Crystal & Symmetry & Functional & Remark & Result \\
\hline
tetragonal ZnP2(001) covered by rhombohedral CaPdF6(10-11) & - & r2SCAN+rVV10 & - & work of separation 1.51 J/m²; shortest distance across 1.59 Å; interface dipole 1.67 eV \\
Fe5Co4Al & P4/nmm, No. 129 & r2SCAN & - & shear modulus 114 GPa; Young's modulus 286 GPa \\
a-ZrO2 covered by AlBe & - & r2SCAN & a learned potential made the glass & work function of the parted electrode 4.12 eV; unrelaxed work of separation 2.60 J/m² \\
SnS2 monolayer on a RuO2(110) electrode & - & r2SCAN+rVV10 with HSE06 band edges & this method failed a lab check: a barrier's change between two contacts, against spectra & electron barrier 0.641 eV; hole barrier 1.82 eV \\
hexagonal Nb3Te4(10-10) covered by δ-NbN(100) & - & r2SCAN+rVV10 & - & shortest distance across 2.09 Å \\
film of rock-salt KF(100) on cubic GaP(110) & - & r2SCAN+rVV10 with HSE06 band edges & - & valence offset (film less substrate) -5.04 eV; conduction offset (film less substrate) 1.15 eV \\
tetragonal Si3Ge(112) [diamond structure (110)] covered by cubic GaP(110) & - & r2SCAN+rVV10 & - & work of separation 2.68 J/m²; shortest distance across 2.28 Å; interface dipole -0.107 eV \\
Fm-3m NaI(100) on P4/nmm NaMgAs(001) & - & r2SCAN+rVV10 & - & work of separation 0.436 J/m²; shortest distance across 2.94 Å; interface dipole 1.28 eV \\
cubic CaO(100) covered by hexagonal VP(10-10) & - & r2SCAN+rVV10 & - & shortest distance across 2.89 Å; interface dipole 1.02 eV \\
film of monoclinic ScTaO4(010) on rhombohedral InGaZnO4(11-20) & - & r2SCAN+rVV10 with HSE06 band edges & - & valence offset (film less substrate) -0.432 eV; conduction offset (film less substrate) 2.37 eV \\
BeZnGe2As4 & I-4, No. 82 & r2SCAN & - & density 5.10 g/cm³; energy above competing phases 9 meV/atom; cohesive energy 3.29 eV/atom \\
Fm-3m DyH2(111) on R-3c Al2O3(0001) & - & r2SCAN+rVV10 & this method failed a lab check: work of separation & work of separation 1.06 J/m² \\